Simulation summary

Q: What does HSE06 hybrid DFT give for the (201) surface of WO(P2O7) [C2/m] (ending in O over 2 O, P (out of OP), half a plane of W, O (out of OP), 2 O and O, from the bulk band edges)?
A: The IP is 8.64 eV.

Task: estimate the r2SCAN meta-GGA result for a (331)-oriented surface of PtIn6Ga2O8 [Fm-3m, cubic] (terminated by In2O (out of In3GaO) over a half-occupied layer of O, 2 O, InGa (out of In3GaO) and Pt, from the bulk band edges).
Answer: IP 4.84 eV

Q: What does r2SCAN+U give for a (10-1)-oriented surface of Mg2NiO3 [C2/m, monoclinic] (terminated by Mg2NiO3 over Mg2NiO3, from the bulk band edges)?
A: The IP is 5.13 eV.

Task: estimate the r2SCAN+rVV10 result for a (001)-oriented surface of BaTb2S4 [Pnma, orthorhombic] (terminated by S over BaS, from the bulk band edges) (remark: 4f levels left out).
Answer: IP 5.87 eV

Q: What does HSE06 hybrid DFT give for a (100)-oriented surface of theta-alumina (terminated by O over AlO, from the bulk band edges)?
A: The IP is 7.83 eV.

Q: What does HSE06 hybrid DFT give for a (011)-oriented surface of HgC4N3H5Cl2 [P2_1/m, monoclinic] (terminated by Cl (out of HCl2) over Hg, from the bulk band edges)?
A: The IP is 7.22 eV.

Task: estimate the HSE06 hybrid DFT result for a (0001)-oriented surface of TlNdTe2 [R-3m, rhombohedral] (terminated by a half-occupied layer of Tl over Te, from the bulk band edges) (remark: 4f levels left out).
Answer: IP 3.59 eV

Task: estimate the r2SCAN meta-GGA result for a (110)-oriented surface of pre-perovskite lead titanate (terminated by Pb over O, from the bulk band edges).
Answer: IP 5.19 eV
When PbTiO3 (P4mm) is measured, the ionisation energy is 6.9 eV (valence band maximum relative to vacuum).

Q: What does r2SCAN+rVV10 give for a (001)-oriented surface of AgInAl4Te8 [C2, monoclinic] (terminated by Te over Al, Te, Te and InAl, from the bulk band edges)?
A: The IP is 5.17 eV.

Q: What does HSE06 hybrid DFT give for a (010)-oriented surface of chromium trioxide [Ama2, orthorhombic] (terminated by O over O, from the bulk band edges)?
A: The IP is 9.54 eV.

Task: estimate the r2SCAN+rVV10 result for a (111)-oriented surface of B1 lead sulfide (terminated by a half-occupied layer of Pb over S, from the bulk band edges).
Answer: IP 3.85 eV
Experiment gives PbS (Fm-3m) an ionisation energy of 5 eV (photoemission threshold).

Task: estimate the HSE06 hybrid DFT result for a (10-11)-oriented surface of Ba3CaRuO6 [R-3c, rhombohedral] (terminated by Ba over O, from the bulk band edges).
Answer: IP 3.26 eV

Task: estimate the r2SCAN meta-GGA result for a (110)-oriented surface of La2NCl3 [Ibam, orthorhombic] (terminated by a half-occupied layer of Cl over Cl, from the bulk band edges).
Answer: IP 6.19 eV

Task: estimate the r2SCAN meta-GGA result for a (110)-oriented surface of CdZnGe2P4 [I-4, tetragonal] (terminated by CdGeP2 over P, from the bulk band edges).
Answer: IP 5.35 eV

Task: estimate the HSE06 hybrid DFT result for a (001)-oriented surface of Sr6Mg7H26 [C2/m, monoclinic] (terminated by 2 H over 2 Mg, from the bulk band edges).
Answer: IP 5.78 eV

Task: estimate the HSE06 hybrid DFT result for a (110)-oriented surface of Ag2Ga2Te3Se [C2, monoclinic] (terminated by Se over Ga, from the bulk band edges).
Answer: IP 5.64 eV

Task: estimate the HSE06 hybrid DFT result for the (210) surface of Y2Si2O7 [Pnma] (ending in O over O and O, from the bulk band edges).
Answer: IP 8.87 eV

Q: What does r2SCAN+rVV10 give for the (103) surface of Ag3InAl2Se6 [I-4] (ending in 3 Ag over 2 Se, from the bulk band edges)?
A: The IP is 5.73 eV.

Task: estimate the HSE06 hybrid DFT result for a (001)-oriented surface of usovite (Ba2CaMgAl2F14) (terminated by F over Mg, from the bulk band edges).
Answer: IP 10.13 eV

Q: What does HSE06 hybrid DFT give for a (0001)-oriented surface of WMo3Se8 [P-6m2, hexagonal] (terminated by Se over Mo, Se, Se, Mo, Se, Se and W, from the bulk band edges)?
A: The IP is 5.31 eV.

Task: estimate the r2SCAN meta-GGA result for a (10-1)-oriented surface of Ca5CuO6 [C2/m, monoclinic] (terminated by O over Ca5CuO4, from the bulk band edges).
Answer: IP 3.60 eV

Q: What does HSE06 hybrid DFT give for a (100)-oriented surface of Th(C2O4)2·2H2O [C2/c, monoclinic] (terminated by H over H, a half-occupied layer of O and O, from the bulk band edges)?
A: The IP is 7.63 eV.

Task: estimate the HSE06 hybrid DFT result for a (010)-oriented surface of BaAu2SiTe4 [I222, orthorhombic] (terminated by 2 Te over BaAu2Si, from the bulk band edges).
Answer: IP 4.90 eV

Task: estimate the HSE06 hybrid DFT result for the (11-20) surface of Gd3CdAlS7 [P63] (ending in Gd over GdS3, S, Gd and S, from the bulk band edges).
Answer: IP 5.16 eV